{"formula": "beta-carborundum", "xc": "PET-OMat-S (machine-learned potential)", "ΔHf [eV/atom]": -0.27, "lab value": "formation enthalpy = -62.7 kJ/mol (3C, 298 K)"}
{"formula": "Ba2 Cu1 O3(010)", "sg": "Immm, #71", "case": "8.2 Å film", "xc": "PBE+D3(BJ)", "remark": "doubtful: it includes the strain energy of another functional's geometry", "E_surf [J/m2]": 0.85}
{"formula": "wolframite nickel tungsten oxide(001)", "case": "9.8 Å film", "xc": "hybrid DFT (HSE06)", "maximum site-projected spin moment [μ_B]": 1.725}
{"formula": "Mo1 Se4 W1", "sg": "C2/m, #12", "case": "ultrathin sheet, 1 layer", "xc": "DFT-LDA", "electron affinity χ [eV]": 4.08}
{"formula": "wurtzite magnesium telluride(10-10)", "case": "4.0 Å film", "xc": "DFT (PBEsol)", "remark": "doubtful: it includes the strain energy of another functional's geometry", "E_surf [J/m2]": 0.34}
{"formula": "Al4 As1 P2 Sb1(11-20)", "sg": "R3m, #160", "case": "8.0 Å film", "xc": "HSEsol", "calculated band gap [eV]": 1.44}
{"formula": "2H-tantalum disulphide", "sg": "P63/mmc, #194", "case": "ultrathin sheet, 1 layer", "xc": "WC", "electronic density of states near the Fermi level (within about 0.2 eV) [states/eV per atom]": 0.746}
{"formula": "rock-salt zirconium(IV) carbide(001)", "sg": "Fm-3m, #225", "case": "9.4 Å film", "xc": "optB88-vdW", "remark": "doubtful: it includes the strain energy of another functional's geometry", "E_surf [J/m2]": 1.90, "lab value": "ZrC (Fm-3m): mean surface energy = 0.9 J/m²"}
{"formula": "In", "sg": "Im-3m", "case": "(111) surface, 8.8 Å film", "xc": "DFT-LDA", "remark": "doubtful", "total density of states (TDOS) at EF [states/eV per atom]": 0.319}
{"formula": "Se4 Ta1 W1", "sg": "P-6m2, #187", "case": "P_{Se} defect (next to 3 Ta), 1 in 16", "xc": "DFT-LDA", "electronic density of states near the Fermi level (within about 0.4 eV) [states/eV per atom]": 0.372}
{"formula": "Ti2CSn MAX phase", "xc": "DFT (PBE)", "a [Å]": 3.176, "cell parameter along the c axis [Å]": 13.80, "lab value": "a = 3.16, c = 13.68 Å"}
{"formula": "orthorhombic barium dihydride", "case": "La_{Ba} defect, 1 in 8", "xc": "DFT-LDA", "remark": "doubtful", "net spin magnetisation per cell [μ_B]": 0.002, "maximum site-projected spin moment [μ_B]": 0.000}
{"formula": "hafnium(III) nitride", "sg": "P63/mmc, #194", "xc": "DFT (PBE)", "ΔHf [eV/atom]": -1.63, "lab value": "HfN (B1, Fm-3m): formation enthalpy = -88.2 kcal/mol (298 K)"}
{"formula": "Ta3Nb3CN5", "sg": "Pm", "xc": "DFT (PBE)", "cell volume per atom [A^3/atom]": 11.7}
{"formula": "Ta", "sg": "Im-3m", "xc": "DFT (PBE)", "electronic density of states near the Fermi level (within about 0.4 eV) [states/eV per atom]": 1.273}
{"formula": "fcc palladium", "xc": "optB86b-vdW", "electronic density of states near the Fermi level (within about 0.2 eV) [states/eV per atom]": 2.115, "Fermi velocity averaged over the Fermi surface [10⁵ m/s]": 2.918}
{"formula": "gamma-gallium monoselenide", "sg": "R3m, #160", "case": "ultrathin sheet, 4 layers", "xc": "PBE+D3(BJ)", "remark": "doubtful", "ionization energy [eV]": 5.24, "lab value": "GaSe (phase not stated): ionisation energy = 5.4 eV"}
{"formula": "yttrium monoaluminate", "sg": "R-3c, #167", "xc": "HSE06@PBE", "calculated band gap [eV]": 7.03}
{"formula": "B2 nickel monoaluminide(110)", "sg": "Pm-3m, #221", "case": "18.2 Å film", "xc": "DFT (PBEsol)", "electronic density of states near the Fermi level (within about 0.2 eV) [states/eV per atom]": 0.452}
{"formula": "NaAgCo2O4", "sg": "P-1", "xc": "revPBE", "cell volume per atom [A^3/atom]": 10.6}
{"formula": "Zr3GeO8", "sg": "I-42m", "case": "neutral Zr vacancy (4-fold site), 24-atom cell, from the pure elements", "xc": "revPBE", "E_f [eV]": 15.66}
{"formula": "chromium(III) tantalate", "sg": "Cmmm, #65", "case": "W_{Ta} defect, 1 in 4", "xc": "DFT (PBEsol)", "electronic density of states near the Fermi level (within about 0.4 eV) [states/eV per atom]": 0.196, "spin polarisation near the Fermi level [%]": 47.64, "net spin magnetisation per cell [μ_B]": 12.07, "maximum site-projected spin moment [μ_B]": 2.742}
{"formula": "gallium monoarsenide", "case": "thin (10-10)-oriented layer, about 10 Å thick", "xc": "HSE06@PBE", "calculated smallest direct gap [eV]": 1.772}
{"formula": "CdCl2", "sg": "P-4m2", "case": "sheet, 1 layer", "xc": "PBE+D3(BJ)", "ionization energy [eV]": 7.94}